| crystal | space group | functional | mean distance from Sn to its 7 nearest neighbours [Å] | mean distance from Ge to its 7 nearest neighbours [Å] |
|---|---|---|---|---|
| Sc2Ni3SnGe | Pm | DFT-r2SCAN | 2.727 | 2.608 |